| formula | case | method | remark | segregation energy with respect to the interstitial solute in bulk Al (negative if bound) [eV] |
|---|---|---|---|---|
| O at the Al Σ3 (112)[1$\bar{1}$0] symmetric tilt GB (fcc) | most stable interstitial site, one solute atom per 0.78 nm² | r2SCAN | this method missed its lab check | -0.24 |